crystal  case  functional  remark  surface segregation energy from a substitutional site in bulk WSi2 to the TiN fracture surface (negative if favorable) [eV]
Cu substituting for Si at the coincidence interface of tetragonal WSi2(110) with Ti-terminated TiN(111)  one solute atom per 0.71 nm², matched at 4:9 surface cells, rotated by 0.2°, TiN strained by 1.2% and 0.4%  DFT (r2SCAN)  not checked against measurements; an idealized interface, with no sites tried inside the TiN; the conductor would break within itself first  0.59